{"compound": "4H-SiC", "space_group": "P63mc", "system": "interstitial Ni, with the pure elements as reservoirs", "method": "r²SCAN with HSE06 band edges", "remark": "a lower state may be missing; not checked against measurements", "energy of defect formation with the Fermi level at the gap centre [eV]": 3.81, "equilibrium charge state for a mid-gap Fermi level [e]": 0.00}
{"compound": "gas-phase dissociative ionization e⁻ + Ta(OEt)4 → Ta(OEt)3⁺ + OEt + 2 e⁻", "method": "r²SCAN-D4//ωB97X-D3(BJ)", "remark": "not checked against measurements; a structure keeps a stray imaginary mode", "thermodynamic threshold (T = 0 K) [eV]": 9.22}